crystal, system, theory, remark, result
gas-phase reaction Ni(MeCp)2 + H2 → Ni(MeCp)H + MeCpH, -, PBE0-D3(BJ), not checked against measurements; the saddle lies below the separated products; oxidative addition wasn't searched, "HTS − ΣH(separated reactants) at 298 K, one step 134.7 kJ/mol; Eyring activation entropy of one step at 298 K and 1 bar, with separated reactants as reference -114 J/(mol K)"
(101) surface of α-cristobalite SiO2 with a single-silanol density of 4.9 nm⁻², "N atom (in C6H20HfN3O3Sn; bonded to 2 C, Sn and Hf) of the adsorbed product of the step Sn-O-H* + Hf(NMe2)4 → Sn-O-Hf(NMe2)3* + HNMe2 (earlier: SnCl4 binds at O-H and loses Cl as HCl, then H2O replaces the grafted group's Cl with OH, releasing HCl (three times)), adsorbed at an areal density of 0.61/nm²", HSE06 ΔSCF on r2SCAN+rVV10 geometries, "its lab check passed, but had no case like this; the product may have lower forms", nitrogen 1s ionisation energy referred to the adsorbate-free surface's vacuum level after calibration against a single measured line 404.65 eV
ZrCl4 adsorbed on bare rutile SnO2(110), "coverage 0.78 per nm², intact", ωB97M-V//r2SCAN+rVV10, "not checked against measurements; partly dissociated, with a bond stretched by over 18%; depends on the slab's thickness; at best metastable, as a reacted form is lower in r2SCAN+rVV10", "adsorption energy, defined as E(adsorbate/surface) − E(surface) − E(free adsorbate) -3.60 eV"
an isolated pair of neutral Y and Pd atoms, "lowest electronic state found, relative to the separate atoms", scalar-relativistic ωB97M-V, not checked against measurements, interaction energy at a separation of 1.3 Å 44.79 eV; interaction energy at a separation of 1.4 Å 27.16 eV; interaction energy at a separation of 1.5 Å 15.93 eV; interaction energy at a separation of 1.6 Å 8.805 eV; interaction energy at a separation of 1.8 Å 1.516 eV; interaction energy at a separation of 2 Å -1.233 eV
the gas-phase dissociative electron attachment e⁻ + GaMe2(vinyl) → GaMe(vinyl)⁻ + CH3, -, ωB97M-V//ωB97X-D3(BJ), not checked against measurements, thermochemical reaction threshold ΔE(0 K) 2.12 eV
a-HfO2 with a surface OH coverage of 6.7 per nm², "reaction O-H* + Hf(OtBu)4 → O-Hf(OtBu)3* + tBuOH (Hf(OtBu)4 = tetrakis(tert-butoxo)hafnium) at a full inhibitor layer of ethanol (bound by EtOH + OH* → C2H5O* + H2O; 5.9 per nm²), 1.19 nm² surface unit cell", rev-vdW-DF2//r2SCAN+rVV10, "not checked against measurements; a lower path may exist; crowded by its periodic images; from a constrained structure, not a true saddle; one patch of a glass that a learned potential made", surface reaction barrier starting from the adsorbed state 5.99 eV
amorphous InGaZnO4 with a low mass density of 4.75 g cm⁻³, "O atom (neighbours Zn at 1.92 Å (which has 4 O), In at 2.09 Å (4 O), In at 2.45 Å (6 O), In at 2.48 Å (5 O); 2.73 Å from the defect) at an O vacancy (charge +2; the missing O was bonded to 2 In and 1 Zn; nearest metals In at 2.2 Å, Zn at 2.3 Å, In at 2.4 Å, Ga at 3.2 Å and In at 3.5 Å), broadened by 1 eV, energy scale aligned to the experimental peak of ZnO", r2SCAN with a full core hole, not checked against measurements; a learned potential made the glass; includes a lasting rearrangement of the glass, "σ_peak (O K-edge absorption, 1st of 5 peaks) 0.40 Mb; σ_abs at O K-edge peak 2 of 5 0.96 Mb; maximum cross-section of the 3rd of 5 peaks in the O K-edge absorption spectrum 0.62 Mb; oxygen K-edge X-ray absorption cross section at peak 4 of 5 0.69 Mb; oxygen K-edge X-ray absorption cross section at peak 5 of 5 0.44 Mb"
clean Si(100)-p(2×2) with buckled dimers, "surface Si atom (bonded to 3 Si, and to C of the adsorbate; 0.2 Å below the adsorbate-free surface's top heavy atom) beside reacted AlMe3 (split into C2H6Al (on Si) and CH3 (on Si)), adsorbed at an areal density of 0.85/nm²", r2SCAN+rVV10, other products may be lower, d_min(Si–Si) 2.37 angstrom; longest Si-Si bond distance 2.41 angstrom; Si–C bond length to the adsorbate 1.88 angstrom
Al2O3, "recoiling Al atom, corundum structure, bonded to 6 O, 190-atom cell at 0 K, kicked along [0.05 0.95 -1 -0.04], 38° from pointing at a bonded neighbour, on a line that passes 0.8 Å from the O atom 4.3 Å ahead, one trajectory after a recoil of 17.2 eV", r2SCAN molecular dynamics, -, instantaneous KE of the primary recoil (t = 4.12 fs) 14.83 eV; instantaneous KE of the primary recoil (t = 5.21 fs) 13.46 eV; instantaneous KE of the primary recoil (t = 7.58 fs) 10.25 eV; instantaneous KE of the primary recoil (t = 11.85 fs) 6.47 eV; instantaneous KE of the primary recoil (t = 17.23 fs) 4.01 eV; instantaneous KE of the primary recoil (t = 24.11 fs) 2.26 eV
an extra Cu atom in amorphous SiO2, mean over cells' lowest sites, PBEsol on r2SCAN geometries, not checked against measurements; a learned potential made the glass; inside a band, charge-state transition level (+/2+) referenced to the VBM -0.13 eV
unsupported 6-cation-layer (010) slab cleaved from ferroelectric o-Hf0.5Zr0.5O2 (Pca21), "polar axis c, Hf and Zr in alternate planes, in-plane lattice relaxed, with areas as cut, bare", r2SCAN on r2SCAN+rVV10 geometries, not checked against measurements, surface energy γ (mean of both faces) 1.94 J/m²; energy measured from that of the bulk P21/c monoclinic structure 590.6 meV per cation; parent-crystal ΔE vs. bulk monoclinic (P21/c) 54.6 meV per cation; absolute difference in E_vac between the top and bottom surfaces 0.00 eV
free-standing 2H-MoS2 ML with Cr at one Mo site and an H atom adsorbed beside it, -, r2SCAN+rVV10, not checked against measurements, "formation energy when neutral (from bcc Cr, H2 gas and bcc Mo) 1.85 eV"